Calculated properties

Formula  Functional  Result
(10-11) Ru grain boundary containing one C atom in each of interstitial voids 1 and 2  PET-MAD (a learned potential)  segregation energy per defect -0.213 eV; excess volume 0.978 angstrom
Σ13(320) boundary of Cu with S segregated to the compact substitutional site  DFT-r2SCAN  segregation energy per defect -0.398 eV; grain boundary energy 0.572 J/m²; excess volume 0.900 angstrom; resistance-area product 0.7093 fΩ m²
carbon impurity occupying silicon site 1 in plane 3, surrounded by 4 Si, at an amorphous Ti$_{0.50}$Si$_{0.50}$ contact on silicon (wide sample 10)  r2SCAN (VASP, relaxed)  segregation energy E$_{seg}$ from the bulk -0.274 eV; change in electron Schottky barrier height -0.0277 eV; excess volume introduced by the dopant -17.5 Å³
selenium diffusion via the Si²⁺–O–Si⁴⁺ bridge (across site 21, ∠Si–O–Si = 150°) in Si(001)/SiO$_{2}$ interface model B strained by -1.5%  PET-MAD (a learned potential)  final-state energy relative to the initial state of the hop 0.271 eV; migration energy 0.64 eV
Σ = 3 (112) boundary in molybdenum with the atom at its spacious site removed (2-fold cell)  DFT-r2SCAN  segregation energy per defect -0.483 eV; grain boundary energy 2.35 J/m²; excess volume 0.498 angstrom; resistance-area product 0.8431 fΩ m²
insertion of SiH(NH$_{2}$) into the H$_{3}$C–SiH$_{3}$ bond  OrbMol (a learned potential, on PBE0 structures)  insertion barrier relative to separated reactants 103.05 kJ/mol; ΔE$_{rxn}$ -139.16 kJ/mol; singlet-triplet energy gap ΔE$_{ST}$ of the attacker 185.13 kJ/mol
O/Pt(111) at +5% strain  HSE06 (our DFT code)  O adsorption energy at 1/4 ML coverage -1.59 eV; differential E$_{ad}$ of O (θ from 1/4 to 1/2 ML) -1.19 eV; adsorption energy of oxygen on increasing the coverage from 1/2 to 1 ML -0.345 eV; ΔΦ at 1/4 ML 0.28 eV
oxygen on Be(0001) at +4.5% strain  PET-MAD (a learned potential)  O adsorption energy at 1/4 ML coverage -4.84 eV; differential E$_{ad}$ of O (θ from 1/4 to 1/2 ML) -5.31 eV; adsorption energy of oxygen on increasing the coverage from 1/2 to 1 ML -5.20 eV; vertical vibrational frequency of oxygen at a coverage of 1/4 monolayer 379 cm-1
oxygen on a monolayer of Ni on Ni on Co(0001) at +1.5% strain  HSE06 (VASP)  O adsorption energy at 1/4 ML coverage -1.99 eV; ΔΦ at 1/4 ML 1.78 eV
substitutional Sb on Si site 1 (3 Ge and 1 Si neighbors) in layer 5 of the a-Ti$_{0.50}$(Si,Ge)0.50/Si$_{0.5}$Ge$_{0.5}$ interface (sample 16)  r2SCAN (VASP, relaxed, spin orbit: False)  segregation energy E$_{seg}$ from the bulk -0.697 eV; change in electron Schottky barrier height -0.996 eV; excess volume introduced by the dopant 9.65 Å³
In for Si in plane 4 (site 8, with 4 Si as neighbours) at a contact of amorphous Ti0.50Si0.50 on Si, wide sample 9  a tunnelling model on HSE06 + SOC  log10 of the specific contact resistivity in Ω·cm² -9.08
atom of barium moving along the Si(III)-O-Si(IV) bridge (no. 22, bridging angle 141°) at the model A interface of silicon (111) and SiO$_{2}$ under an applied strain of -2.4%  HSE06 (VASP, on relaxed structures, arrangements: 3)  formation energy referenced to the atom in crystalline Si -4.47 eV; final-state energy relative to the initial state of the hop 0.895 eV
oxygen on the (110) face of niobium after a 300-langmuir dose of O$_{2}$ at 600 K  kinetic Monte Carlo on r2SCAN (VASP)  Θ(O) 0.99 ML
Tl hopping along Si¹⁺-O-Si⁴⁺ at a Si(110)/SiO2 interface, model A (across 33: Si-O-Si 160°) at -5.2% strain  PET-MAD (a learned potential)  formation energy referenced to the atom in crystalline Si 1.82 eV; final-state energy relative to the initial state of the hop 1.30 eV
O/Al(111) at -2% strain  the mean of r2SCAN and BEEF-vdW  O adsorption energy at 1/4 ML coverage -4.39 eV; differential E$_{ad}$ of O (θ from 1/4 to 1/2 ML) -4.59 eV; ΔΦ at 1/4 ML -0.098 eV; vertical vibrational frequency of oxygen at a coverage of 1/4 monolayer 403 cm-1; energy change on swapping the surface and subsurface layers under oxygen 0.00 eV/atom
B hopping along O-Si⁴⁺-O at a thick rough Si(001)/SiO2 interface, model C (around 25: Si-O-Si 136° and 142°) at -2.0% strain with charge +1  PET-MAD (a learned potential)  final-state energy relative to the initial state of the hop -0.438 eV; migration energy 2.78 eV